## Ag2S3Si in Cmc21, No. 36, gap: HSE06, wavelength: 589, thickness: 500
r2SCAN with independent particles and HSE06's gap, where absorption reaches 1 per μm results
remark: by direct transitions alone, 0.50 eV above the indirect gap
threshold energy hν for an absorption coefficient of 1 per micron: 2.85 eV

## C14H12O3N4 in P21, No. 4, gap: HSE06, wavelength: 589, thickness: 500
r2SCAN+D4 with independent particles and HSE06's gap, where absorption reaches 1 per μm results
remark: by direct transitions alone, 0.13 eV above the indirect gap
threshold energy hν for an absorption coefficient of 1 per micron: 2.63 eV

## Ag4F5Na in I4/m, No. 87, gap: HSE06, wavelength: 589, thickness: 500
r2SCAN+rVV10 with independent particles and HSE06's gap, where absorption reaches 1 per μm results
remark: by direct transitions alone, 0.15 eV above the indirect gap
threshold energy hν for an absorption coefficient of 1 per micron: 1.90 eV

## AgRhS2 in P21/m, gap: HSE06, wavelength: 589, thickness: 500
r2SCAN with independent particles and HSE06's gap, where absorption reaches 1 per μm results
remark: by direct transitions alone, 0.31 eV above the indirect gap
threshold energy hν for an absorption coefficient of 1 per micron: 1.96 eV

## Al10MgO16 in R3m, No. 160, gap: HSE06, wavelength: 193, thickness: 500
r2SCAN with independent particles and HSE06's gap, where absorption reaches 1 per μm results
remark: by direct transitions alone, 0.41 eV above the indirect gap
threshold energy hν for an absorption coefficient of 1 per micron: 6.98 eV

## N2SrZn2 in P-3m1, No. 164, gap: own, wavelength: 589, thickness: 500
r2SCAN with independent particles and r2SCANh's gap, where absorption reaches 1 per μm results
threshold energy hν for an absorption coefficient of 1 per micron: 1.63 eV

## Sr2CeO4 in Pbam, gap: HSE06, wavelength: 589, thickness: 500
r2SCAN+U with independent particles and HSE06's gap, where absorption reaches 1 per μm results
remark: by direct transitions alone, 0.10 eV above the indirect gap
threshold energy hν for an absorption coefficient of 1 per micron: 4.28 eV